| Formula | Space group | Case | measured | Theory | Remark | Result |
|---|---|---|---|---|---|---|
| Sc3HfN3 | Pm-3m | - | - | r²SCAN | - | bulk modulus 194 GPa |
| P₂S₂Zr₃ | Cmmm, #65 | - | - | r²SCAN | - | density 4.66 g/cm³; energy above competing phases 34 meV/atom; cohesive energy 5.87 eV/atom; states at Fermi level 0.42 per eV per atom |
| erbium copper oxide (ErCuO₂) | R3̄m, #166 | - | - | HSE06 | - | density 7.32 g/cm³; energy above competing phases -10 meV/atom |
| lead sulfide (PbS) | P4/ncc, #130 | - | PbS (Fm-3m): band gap 0.41 eV (direct) | HSE06 | - | calculated band gap 1.86 eV |
| calcium bismuth scandium oxide (Ca₂BiScO₆) | P2₁/c, #14 | - | - | r²SCAN | - | bulk modulus 146 GPa |
| LaGaAs2 | Pnma | - | - | HSE06 | - | calculated band gap 0.53 eV |
| neodymium copper oxide (NdCuO₃) | Pbcm, #57 | - | - | r²SCAN | - | density 6.40 g/cm³; energy above competing phases 8 meV/atom |
| SmThGe2 | Cmcm | - | - | r²SCAN | 4f moments left out | net moment 0.00 μB/atom |
| AlBeLiS₄Zn | P2₁, #4 | - | - | r²SCAN | - | volume 18.1 Å³/atom |
| Mn₂Fe₂Rh₅Hg₃ intermetallic | I4̄m2, #119 | - | - | r2SCAN, for its lowest face | - | surface energy 0.36 J/m²; work function 4.10 eV |
| Ni13Pd2 | P-1 | (110) surface | - | r²SCAN | - | surface energy 2.02 J/m2 |
| tantalum niobium nitride (TaNbN₂) | P6̄, #174 | - | - | r²SCAN | - | shear modulus 189 GPa; Young's modulus 473 GPa |
| B₄Hf₂N₄Zr₅ | R3̄m, #166 | (011̄8)-oriented surface | - | r²SCAN | - | surface energy 2.50 J/m2 |
| BiRh3Te2 | Cmcm | - | - | r2SCAN+rVV10 | - | bulk modulus 139 GPa |
| CoPt4 | I4/mmm | - | - | PBEsol | - | shear modulus 93 GPa; Young's modulus 250 GPa |
| titanium ruthenium germanide (Ti₁₇Ru₃₁Ge₁₆) | I4̄3m, #217 | neutral V_Ti, titanium-rich environment | - | r²SCAN | - | defect formation energy 0.30 eV |
| EuAl35ON35 | P3m1 | - | - | r²SCAN | the magnetic order is undecided | largest atomic moment 6.44 μB; magnetisation 0.11 T; lead of parallel spins over the best other order 0.0 meV per magnetic atom |
| scandium zirconium nitride (Sc₂ZrN) | Immm, #71 | - | - | r²SCAN | - | density 4.41 g/cm³; energy above competing phases 106 meV/atom; cohesive energy 5.63 eV/atom; states at Fermi level 0.77 per eV per atom |
| Ac₃B₃N | P1̄, #2 | - | - | r²SCAN | - | volume 21.2 Å³/atom |
| W₃Ni₄Pt₂ intermetallic | Cmcm, #63 | neutral V_Ni, nickel-rich environment | - | r²SCAN | - | defect formation energy 1.93 eV |
| calcium scandium oxide (CaSc₂O₄) | Cmcm, #63 | - | - | r²SCAN | - | shear modulus 90 GPa; Young's modulus 228 GPa |
| TlHoSe2 | R-3m | (0001) surface | - | r2SCAN+rVV10 | 4f levels left out | semilocal ionisation energy 3.67 eV; semilocal electron affinity 2.38 eV |
| SrPd₂Bi₂ intermetallic | I4/mmm, #139 | (116)-oriented surface | - | PBEsol | perhaps lowered by a distortion | surface energy 0.55 J/m2 |
| Sc4Zr2Nb4GeC8 | P2/m | interstitial He | - | r²SCAN | - | change of the cell's net moment with one He atom added 0.85 μB |
| niobium silicide (Nb₅Si₃) | I4/mcm, #140 | (110)-oriented surface | - | r²SCAN | - | surface energy 2.65 J/m2 |
| calcium scandium hafnium nitride (CaScHf₂N₄) | R3̄m, #166 | - | - | r²SCAN | - | net moment 0.00 μB/atom |
| Cl₂Cs₂PdRb₂Te₂ | Cmmm, #65 | - | - | rev-vdW-DF2 | - | volume 34.6 Å³/atom |
| indium aluminum oxide (InAlO₃) | Pnma, #62 | Hᵢ | - | r2SCAN, against HSE06's band edges | - | formation energy of interstitial H⁺ at the valence-band top, from H2 gas -1.44 eV |
| terbium zirconium nitride (Tb₄Zr₂N₅) | C2/m, #12 | (101̄)-oriented surface | - | r²SCAN | - | surface energy 1.23 J/m2 |
| barium calcium telluride (Ba₅Ca₃Te₈) | R3̄m, #166 | - | - | r2SCAN+rVV10 | - | density 4.88 g/cm³; energy above competing phases 37 meV/atom; cohesive energy 4.37 eV/atom |
| Ti₂ZnAl intermetallic | P4/mmm, #123 | slab: large | - | r²SCAN | −1.78 eV on another face | adsorption energy of OH by r2SCAN -2.65 eV |
| Mg₄PoSe₃ | Pmn2₁, #31 | - | - | r2SCAN+rVV10 | - | density 3.98 g/cm³; energy above competing phases 29 meV/atom; cohesive energy 3.49 eV/atom |